Calculated properties

Q: What does r²SCAN give for Mg<sub>2</sub>CdO<sub>3</sub> in #9?
A: The elastic modulus c<sub>11</sub> is 191 GPa, the elastic modulus c<sub>12</sub> is 94.3 GPa, the elastic modulus c<sub>13</sub> is 72.3 GPa, the elastic modulus c<sub>22</sub> is 190 GPa, the elastic modulus c<sub>23</sub> is 76.0 GPa and the elastic modulus c<sub>33</sub> is 196 GPa.

Task: estimate the r²SCAN result for SrAg<sub>4</sub>As<sub>2</sub> in #136.
Answer: unscreened free-electron (Drude) plasma energy 2.70 eV, lowest bare plasma energy over all polarisations 2.18 eV, position of the lowest plasmon resonance 11.95 eV, percentage of solar radiation absorbed by an opaque slab 55 %, T<sub>vis</sub> of a 10 nm film 22 % and energy width ΔE of the hyperbolic window 0.05 eV

Task: estimate the r2SCAN+rVV10 result for Sr<sub>2</sub>Eu<sub>2</sub>SbAsO in #107.
Answer: magnetic moment on the europium atom 6.63 μB, magnetic moment on the antimony atom -0.05 μB, magnetic moment on the arsenic atom -0.06 μB and magnetic moment on the oxygen atom -0.08 μB

Q: What does r²SCAN give for La<sub>2</sub>PtZn in #38?
A: The Pt–Zn nearest-neighbor distance is 2.80 Å, the La–Pt nearest-neighbor distance is 3.09 Å and the La–Zn nearest-neighbor distance is 3.13 Å.